{"compound": "tetragonal GaAl₄P₄As", "space_group": "I-4, No. 82", "method": "HSE06", "V/N [Å³/atom]": 20.9}
{"compound": "Mn7Ni", "space_group": "Im-3m", "method": "r2SCAN", "remark": "doubtful", "V/N [Å³/atom]": 14.9}
{"compound": "monoclinic C₂H₄Sb₄", "space_group": "P2₁/c, No. 14", "system": "ε_biax = +2% in the (010) plane", "method": "rVV10", "V/N [Å³/atom]": 18.9}
{"compound": "orthorhombic MnGa₂SbO₈", "space_group": "Cmmm, No. 65", "system": "at p = 10 GPa", "method": "PET-OMat-S (machine-learned potential)", "V/N [Å³/atom]": 10.2}